{"compound": "S_Te in free-standing monolayer 2H-WTe2", "method": "hybrid DFT (HSE06)", "remark": "a lower bound, as the guest's own compounds aren't counted; not checked against measurements", "E_f(q = 0), W-rich, μ_S = μ(α-S) [eV]": -1.22, "E_f(q = 0), Te-rich, μ_S = μ(α-S) [eV]": -1.03}
{"compound": "substitutional titanium on the tungsten sublattice of a suspended 2H-WSe2 monolayer at 2% compressive biaxial strain", "method": "rev-vdW-DF2", "remark": "not checked against measurements", "E_form (neutral, hcp Ti and bcc W references) [eV]": -0.54}
{"compound": "P_W in free-standing monolayer 2H-WS2", "method": "rev-vdW-DF2", "remark": "not checked against measurements", "formation energy when neutral (from black P and bcc W) [eV]": 5.12}
{"compound": "Y_Mo–H_ad defect pair in a free-standing trigonal-prismatic (2H) MoS2 monolayer", "method": "hybrid DFT (HSE06)", "remark": "the same atoms are lower as another defect; a lower bound, as the guest's own compounds aren't counted; not checked against measurements", "E^f[X⁰] in the Mo-rich limit, with μ(Y) from hcp Y and μ(H) from H2(g) [eV]": 1.43, "E^f[X⁰] in the S-rich limit, with μ(Y) from hcp Y and μ(H) from H2(g) [eV]": -1.50}
{"compound": "vanadium on Mo's site beside O on Te's site in free-standing monolayer 2H-MoTe2", "method": "rev-vdW-DF2", "remark": "not checked against measurements", "formation energy when neutral (from bcc V, O2 gas, bcc Mo and solid Te) [eV]": -2.06}
{"compound": "Ni_P in single-layer phosphorene without substrate", "method": "rev-vdW-DF2", "remark": "not checked against measurements", "formation energy when neutral (from fcc Ni and black P) [eV]": 1.01, "zero-charge defect formation energy with phosphorus (μ_P) from the monolayer itself and other species from their elemental references [eV]": 1.11}
{"compound": "single Ni adatom on a suspended As monolayer with the buckled hexagonal structure", "method": "rev-vdW-DF2", "remark": "not checked against measurements", "neutral defect formation energy referenced to fcc Ni [eV]": 1.22}
{"compound": "CH3 on Se's site in free-standing monolayer 2H-MoSe2", "method": "r2SCAN+rVV10", "remark": "the same atoms are lower as another defect; a lower bound, as the guest's own compounds aren't counted; not checked against measurements", "formation energy of the neutral defect under Mo-rich conditions, with C from graphite and H from H2 gas [eV]": 1.76, "formation energy of the neutral defect under Se-rich conditions, with C from graphite and H from H2 gas [eV]": 2.79}
{"compound": "Hf substitutional at the Pt site of freestanding single-layer 1T-PtSe2", "method": "rev-vdW-DF2", "remark": "a lower bound, as the guest's own compounds aren't counted; not checked against measurements", "neutral defect formation energy under Pt-rich conditions, with μ_Hf referenced to hcp Hf [eV]": -2.45, "neutral defect formation energy under Se-rich conditions, with μ_Hf referenced to hcp Hf [eV]": -3.33}
{"compound": "As substitutional at the Sn site of freestanding single-layer 1T-SnSe2", "method": "r2SCAN+rVV10", "remark": "a lower bound, as the guest's own compounds aren't counted; not checked against measurements", "uncharged-defect formation energy (Sn-rich, μ_As from solid As) [eV]": 1.66, "uncharged-defect formation energy (Se-rich, μ_As from solid As) [eV]": 0.55}
{"compound": "W on Hf's site beside a vacancy of S in free-standing monolayer 1T-HfS2", "method": "rev-vdW-DF2", "remark": "depends on the cell's size; a lower bound, as the guest's own compounds aren't counted; not checked against measurements", "formation energy of the neutral defect under Hf-rich conditions, with μ_W referenced to bcc W [eV]": 4.54, "formation energy of the neutral defect under S-rich conditions, with μ_W referenced to bcc W [eV]": 2.18}
{"compound": "freestanding monolayer h-BN with Mn substituted at the B site", "method": "r2SCAN+rVV10", "remark": "depends on the cell's size; a lower bound, as the guest's own compounds aren't counted; not checked against measurements", "E_f(q = 0), B-rich, μ_Mn = μ(α-Mn) [eV]": 5.25, "E_f(q = 0), N-rich, μ_Mn = μ(α-Mn) [eV]": 2.56}